Sn$_{2}$V (P6$_{2}$22, no. 180); r²SCAN; V 3d partial density of states at the Fermi level per eV per V atom: 1.58; Sn 5s partial density of states at the Fermi level per eV per Sn atom: 0.092; Sn 5p partial density of states at the Fermi level per eV per Sn atom: 0.17
MgY$_{4}$La (P4/mmm, no. 123); r²SCAN (remark: metallic, and in good metals electrons carry most of the heat); Pugh's ductility index (B/G): 1.46; P-wave velocity V$_{P}$: 4.06 km s⁻¹; transverse sound velocity: 2.43 km s⁻¹; v$_{m}$: 2.69 km s⁻¹; Debye temperature: 251 K; minimum lattice thermal conductivity: 0.49 W/m·K
HfZrNbPd (P4mm); r²SCAN; DOS at E$_{F}$: 0.79 per eV per atom
Sc5In6 (Immm); r²SCAN (remark: metallic, and in good metals electrons carry most of the heat); Pugh's ductility index (B/G): 2.44; P-wave velocity V$_{P}$: 4.07 km s⁻¹; transverse sound velocity: 2.09 km s⁻¹; v$_{m}$: 2.34 km s⁻¹; Debye temperature: 244 K; minimum lattice thermal conductivity: 0.56 W/m·K